Calculated properties

Calculations on triclinic RaSrBiCmO6 (No. 2) with r2SCAN yield an average volume of radium atoms by Bader partitioning of 25.9 Å3, an average volume of strontium atoms by Bader partitioning of 18.2 Å3, an average volume of bismuth atoms by Bader partitioning of 12.7 Å3, an average Bader volume of Cm of 16.5 Å3 and an average volume of oxygen atoms by Bader partitioning of 15.0 Å3.
Calculations on cubic La3TlC (No. 221) with r2SCAN yield an average volume of lanthanum atoms by Bader partitioning of 25.7 Å3, an average volume of thallium atoms by Bader partitioning of 48.7 Å3 and an average volume of carbon atoms by Bader partitioning of 18.3 Å3.
Calculations on monoclinic Ni2InS3 (No. 7) with r2SCAN yield an average volume of nickel atoms by Bader partitioning of 13.1 Å3, an average volume of indium atoms by Bader partitioning of 18.4 Å3 and an average volume of sulfur atoms by Bader partitioning of 23.6 Å3.
With r2SCAN+rVV10, we obtain for monoclinic osmium tetracarbonyl dichloride (OsC4O4Cl2) (No. 15) an average volume of osmium atoms by Bader partitioning of 13.8 Å3, an average volume of carbon atoms by Bader partitioning of 9.3 Å3, an average volume of oxygen atoms by Bader partitioning of 18.3 Å3 and an average volume of chlorine atoms by Bader partitioning of 32.0 Å3.
Calculations on CsCuF4 (I4/mcm) with r2SCAN yield an average volume of cesium atoms by Bader partitioning of 35.4 Å3, an average volume of copper atoms by Bader partitioning of 11.0 Å3 and an average volume of fluorine atoms by Bader partitioning of 16.8 Å3.
Calculations on Rb6HgBr8 (R-3) with r2SCAN+rVV10 yield an average volume of rubidium atoms by Bader partitioning of 28.2 Å3, an average volume of mercury atoms by Bader partitioning of 21.4 Å3 and an average volume of bromine atoms by Bader partitioning of 41.5 Å3.
With r2SCAN, we obtain for monoclinic Sc2Pd3Al9 (No. 15) an average volume of scandium atoms by Bader partitioning of 12.3 Å3, an average volume of palladium atoms by Bader partitioning of 32.3 Å3 and an average volume of aluminum atoms by Bader partitioning of 11.7 Å3.
Calculations on orthorhombic FeCoP2 (No. 26) with r2SCAN yield an average volume of iron atoms by Bader partitioning of 9.2 Å3, an average volume of cobalt atoms by Bader partitioning of 9.4 Å3 and an average volume of phosphorus atoms by Bader partitioning of 13.1 Å3.
Calculations on rhombohedral W2CrMn3 (No. 166) with r2SCAN yield an average volume of tungsten atoms by Bader partitioning of 16.8 Å3, an average volume of chromium atoms by Bader partitioning of 10.7 Å3 and an average volume of manganese atoms by Bader partitioning of 11.3 Å3.
Calculations on rhombohedral Ba4GdMn3O12 (No. 166) with r2SCAN+U yield an average volume of barium atoms by Bader partitioning of 22.7 Å3, an average volume of gadolinium atoms by Bader partitioning of 13.3 Å3, an average volume of manganese atoms by Bader partitioning of 6.5 Å3 and an average volume of oxygen atoms by Bader partitioning of 13.0 Å3.
With r2SCAN, we obtain for tetragonal Au6SnSb (No. 139) an average volume of gold atoms by Bader partitioning of 19.9 Å3, an average volume of tin atoms by Bader partitioning of 17.5 Å3 and an average volume of antimony atoms by Bader partitioning of 19.5 Å3.
With r2SCAN, we obtain for monoclinic Y2TiIr2 (No. 15) an average volume of yttrium atoms by Bader partitioning of 16.1 Å3, an average volume of titanium atoms by Bader partitioning of 13.9 Å3 and an average volume of iridium atoms by Bader partitioning of 29.7 Å3.
With r2SCAN+rVV10, we obtain for triclinic C12H18N4O6U (No. 2) an average volume of nitrogen atoms by Bader partitioning of 12.0 Å3, an average volume of hydrogen atoms by Bader partitioning of 6.2 Å3, an average volume of uranium atoms by Bader partitioning of 14.7 Å3, an average volume of carbon atoms by Bader partitioning of 9.5 Å3 and an average volume of oxygen atoms by Bader partitioning of 16.4 Å3.
With r2SCAN+rVV10, we obtain for La6Sb3As2Se (C2/m) an average volume of lanthanum atoms by Bader partitioning of 23.8 Å3, an average volume of antimony atoms by Bader partitioning of 43.1 Å3, an average volume of arsenic atoms by Bader partitioning of 37.0 Å3 and an average volume of selenium atoms by Bader partitioning of 35.4 Å3.
Calculations on orthorhombic Sr2Ag3Al5 (No. 72) with r2SCAN yield an average volume of strontium atoms by Bader partitioning of 19.4 Å3, an average volume of silver atoms by Bader partitioning of 30.0 Å3 and an average volume of aluminum atoms by Bader partitioning of 18.1 Å3.
Calculations on rhombohedral CsLi2CeBr6 (No. 148) with r2SCAN+U yield an average volume of cesium atoms by Bader partitioning of 39.4 Å3, an average volume of lithium atoms by Bader partitioning of 4.1 Å3, an average volume of cerium atoms by Bader partitioning of 20.9 Å3 and an average volume of bromine atoms by Bader partitioning of 41.5 Å3.
With r2SCAN+rVV10, we obtain for Mg4Bi3 (I-43d) an average volume of magnesium atoms by Bader partitioning of 7.8 Å3 and an average volume of bismuth atoms by Bader partitioning of 49.4 Å3.
Calculations on monoclinic SrHfSiO5 (No. 15) with r2SCAN yield an average volume of strontium atoms by Bader partitioning of 16.9 Å3, an average volume of hafnium atoms by Bader partitioning of 9.9 Å3, an average volume of silicon atoms by Bader partitioning of 2.9 Å3 and an average volume of oxygen atoms by Bader partitioning of 15.5 Å3.
With r2SCAN+rVV10, we obtain for orthorhombic C7H9NO3 (No. 19) an average volume of carbon atoms by Bader partitioning of 8.4 Å3, an average volume of hydrogen atoms by Bader partitioning of 6.1 Å3, an average volume of oxygen atoms by Bader partitioning of 16.2 Å3 and an average volume of nitrogen atoms by Bader partitioning of 6.8 Å3.
With r2SCAN, we obtain for trigonal CaLaZn2Si2 (No. 164) an average volume of calcium atoms by Bader partitioning of 14.6 Å3, an average volume of lanthanum atoms by Bader partitioning of 22.9 Å3, an average volume of zinc atoms by Bader partitioning of 19.5 Å3 and an average volume of silicon atoms by Bader partitioning of 27.3 Å3.
Calculations on orthorhombic Ti5ON4 (No. 71) with r2SCAN yield an average volume of titanium atoms by Bader partitioning of 7.9 Å3, an average volume of oxygen atoms by Bader partitioning of 10.6 Å3 and an average volume of nitrogen atoms by Bader partitioning of 11.3 Å3.
With r2SCAN+rVV10, we obtain for LaCuSe2 (P3m1) an average volume of lanthanum atoms by Bader partitioning of 21.4 Å3, an average volume of copper atoms by Bader partitioning of 15.7 Å3 and an average volume of selenium atoms by Bader partitioning of 31.8 Å3.
With r2SCAN, we obtain for tetragonal ScVRu2 (No. 123) an average volume of scandium atoms by Bader partitioning of 9.7 Å3, an average volume of vanadium atoms by Bader partitioning of 9.5 Å3 and an average volume of ruthenium atoms by Bader partitioning of 19.9 Å3.
Calculations on hexagonal Sc3Zr3IrTe2 (No. 189) with r2SCAN yield an average volume of scandium atoms by Bader partitioning of 13.4 Å3, an average volume of zirconium atoms by Bader partitioning of 19.3 Å3, an average volume of iridium atoms by Bader partitioning of 32.1 Å3 and an average volume of tellurium atoms by Bader partitioning of 34.4 Å3.